When an O atom (neighbours Ga at 1.93 Å (which has 5 O), Zn at 1.94 Å (4 O), Ga at 2.03 Å (5 O), In at 2.29 Å (4 O); 3.26 Å from the defect) at an O vacancy holding one H (charge 0; as H on metal; the missing O was bonded to 3 In; nearest metals In at 2.1 Å, In at 2.2 Å, In at 2.3 Å, Ga at 3.0 Å and Zn at 3.4 Å) in amorphous multicomponent oxide with In, Ga and Zn cations in a mole ratio of 4:2:3 is calculated with LAK on r2SCAN geometries (remark: not checked against measurements; a learned potential made the glass; it may ionize in a larger cell; this form is never the stable one in HSE06), the ¹⁷O isotropic hyperfine coupling constant is -136 MHz, the principal value of A(¹⁷O) with the smallest magnitude is -125 MHz, the oxygen-17 principal hyperfine parameter A of intermediate magnitude is -125 MHz and the oxygen-17 principal hyperfine parameter A of largest magnitude is -158 MHz.

We ran r2SCAN on r2SCAN+rVV10 geometries on a C atom (bonded to 2 C and F) of intact adsorbed hexafluorobutadiene on hydroxylated m-ZrO$_2$(-111) slab with 4.5 bridge-bonded OH per nm² of surface (coverage 0.75 per nm²) and found that its net Bader charge of the carbon atom in the ground state is 0.74 e, its Bader charge on core-ionised C, counting the hole's positive charge is -0.59 e and its change in adsorbate Bader electron population from the ground state to the core-hole state (overestimates electron transfer) is 0.21.

When interstitial palladium in cubic cadmium sulfide [F-43m] is calculated with DD-RSH-CAM (remark: a lower state may be missing; this method missed its lab check on levels), the ZPL for capture of a valence-band hole (initial charge state 0) is 1.42 eV, the lattice relaxation energy for hole capture by the 0 charge state is 0.44 eV, the average phonon energy for hole capture in charge state 0 is 26 meV, the lower-bound estimate of the Huang–Rhys parameter S for hole trapping in charge state 0 is 17.3, the classical barrier for nonradiative hole capture in charge state 0 is 0.54 eV and the luminescence peak if a centre of charge 0 captures a hole radiatively is 0.98 eV.

When a substitutional palladium impurity at the aluminum site in cubic aluminum antimonide is calculated with hybrid DFT (HSE06) (remark: a charge may not be stable), the lower end of the stable charge-state range is -3 e.